Simulation summary

Q: What does PET-OMat-S (machine-learned potential) give for cubic HfMnCoRh (space group F-43m, no. 216)?
A: The lowest q = 0 optical phonon frequency ν_opt (minus sign if imaginary) is 164.4 1/cm.

Q: What does Stillinger-Weber (force field) give for trigonal HgZnSeTe (space group P3m1, no. 156)?
A: The lowest q = 0 optical phonon frequency ν_opt (minus sign if imaginary) is 33.61 1/cm.

Q: What does N12 give for PdNiCuIn (space group Pmmm)?
A: The lowest q = 0 optical phonon frequency ν_opt (minus sign if imaginary) is 96.13 1/cm.

Task: estimate the PBEsol result for hexagonal MgPtO3 (space group P6322, no. 182).
Answer: lowest q = 0 optical phonon frequency ν_opt (minus sign if imaginary) 140.1 1/cm, average ε∞ 5.339, long-wavelength index of refraction (isotropic average) 2.311 and ne − no 0.592

Q: What does PET-MAD-S 1.6 (machine-learned potential) give for SrTa2V2O11 (space group Cm)?
A: The lowest q = 0 optical phonon frequency ν_opt (minus sign if imaginary) is -41.81 1/cm.

Q: What does HSE06 give for HfFe4Ag (space group F-43m)?
A: The lowest q = 0 optical phonon frequency ν_opt (minus sign if imaginary) is 124.8 1/cm.

Task: estimate the SevenNet-0 (machine-learned potential) result for monoclinic BaSrLaNbO6 (space group Cm, no. 8).
Answer: lowest q = 0 optical phonon frequency ν_opt (minus sign if imaginary) 13.75 1/cm

Q: What does PBEsol give for monoclinic Yb2CN2Cl2 (space group C2/m, no. 12)?
A: The lowest q = 0 optical phonon frequency ν_opt (minus sign if imaginary) is 77.77 1/cm.

Task: estimate the MACE-MPA-0 (machine-learned potential) result for tetragonal LiCa4TaNb2O12 (space group I4/mmm, no. 139).
Answer: lowest q = 0 optical phonon frequency ν_opt (minus sign if imaginary) -225.1 1/cm

Q: What does MACE-MPA-0 (machine-learned potential) give for PtNi2Si (space group I-4m2)?
A: The lowest q = 0 optical phonon frequency ν_opt (minus sign if imaginary) is 103.5 1/cm.

Task: estimate the PET-OMat-S (machine-learned potential) result for tetragonal EuAgGa3 (space group I4mm, no. 107) (remark: not the ground state).
Answer: lowest q = 0 optical phonon frequency ν_opt (minus sign if imaginary) 54.12 1/cm

Q: What does HSE12s give for rhombohedral Fe3RhSi4 (space group R3, no. 146) (remark: doubtful)?
A: The lowest q = 0 optical phonon frequency ν_opt (minus sign if imaginary) is 144.2 1/cm.